First-principles data

DFT-r2SCAN gives tetragonal intermetallic ThRu2 (I4_1/amd, tetragonal) (+1% biaxial strain in the (001) plane) (remark: doubtful: the average over energy may be far from the value at the Fermi level itself, and can even change the other way) a DOS near EF (about ±0.4 eV) of 1.023 states/eV per atom.

DFT-PBE gives the (110) face of orthorhombic PdPtS2 (palladium platinum sulfide) (Pmm2, orthorhombic) (slab thickness = 15.1 Å) (remark: doubtful: it includes the strain energy of another functional's geometry) a surface energy of 0.68 J/m².

DFT-PBEsol gives the (100) surface of Ga3Al2Sb5 (Imm2) (4.3 Å film) an ionization energy of 4.95 eV.

LAK predicts that trigonal NbMoAs2 (niobium molybdenum arsenide) (P-3m1, trigonal) has a DOS near EF (about ±0.4 eV) of 0.442 states/eV per atom.

DFT-PBE gives Be2ZnCd3Te6 (P1) (remark: doubtful: it includes the strain energy of another functional's geometry) a formation energy of -0.39 eV atom⁻¹.

DFT-PBEsol predicts that Ta substituting for Hf in HfTiSi4 (F222) (1 in 6) has a ΔE_sub of -0.09 eV.

DFT (LDA) gives Ni_Co in tetragonal intermetallic TiTaRuCo (P4mm, tetragonal) (doped with 25% nickel) a DOS near EF (about ±0.4 eV) of 0.993 states/eV per atom, a DOS spin polarization near EF of 0.56 %, a net μ_spin per cell of 0.790 μ_B and a largest local spin magnetic moment μ_spin of 0.227 μ_B.

DFT-PBEsol gives the tetragonal intermetallic Fe2PtNi3 (110) surface (P4/mmm, tetragonal) (slab thickness = 7.3 Å) a DOS near EF (about ±0.2 eV) of 1.115 states/eV per atom, a DOS spin polarization near EF of -64.99 % and a largest local spin magnetic moment μ_spin of 2.949 μ_B.

DFT-r2SCAN gives Zr substituting for Ti (site 2 of 2) in HfTi3N4 (Cmmm) (under +1% of biaxial strain in the (001) plane ({110} on the underlying cubic axes), 16.7% Zr) a DOS near EF (about ±0.4 eV) of 0.401 states/eV per atom.

DFT-PBEsol predicts that diamond-cubic Ge has a DOS near EF (about ±0.4 eV) of 0.047 states/eV per atom, a modulus of rigidity (Hill average) of 47.33 GPa, a Hill-averaged Young's modulus of 115.3 GPa, an elastic stiffness coefficient c11 of 115.0 GPa, an elastic stiffness coefficient c12 of 44.83 GPa and an elastic stiffness coefficient c44 of 57.84 GPa. Experimentally, it has a shear modulus of 54.6 GPa, a Young's modulus of 132 GPa, a C11 of 126 GPa (cubic, single crystal), a C12 of 48 GPa (diamond) and a C44 of 67.3 GPa (diamond structure, elastic wave velocity).

DFT-PBEsol gives the (010) surface of TaW (Cmmm) (13.7 Å film) a vacuum work function of 4.87 eV.

DFT-PBEsol predicts that the (11-20) surface of In2GaSb3 (P3m1) (6.8 Å film) (remark: doubtful: the gap is so narrow that the bands may be crossed or inverted) has a calculated direct gap Eg,dir of 0.508 eV.

PET-MAD-S 1.6 (machine-learned potential) predicts that Sn2GeSeTe2 (P3m1) (remark: without LO-TO splitting) has a highest Γ-point phonon frequency of 163 cm^-1.

DFT-r2SCAN gives a film with its surfaces parallel to the (100) planes of MnFeB2 (manganese iron boride) (thickness ≈ 7 Å, indices referred to the ordered cell, Ru substituted for the outermost Fe) a net magnetization of 0.84 μB per atom.

DFT-PBEsol predicts that neutral V_P (next to 6 Ru and 3 Zr) in trigonal ZrRuP (zirconium ruthenium phosphide) (P31m, trigonal) (periodic cell with 27 atoms) has a DOS near EF (about ±0.4 eV) of 0.479 states/eV per atom.

DFT (LDA) gives the monoclinic Cd2ZnS2Se (010) surface (Cm, monoclinic) (slab thickness = 6.0 Å) an average nearest-neighbor distance ⟨dNN⟩ of 2.343 angstrom, a geometric slab thickness excluding atomic radii of 4.517 angstrom and a minimum interatomic distance of 2.218 angstrom.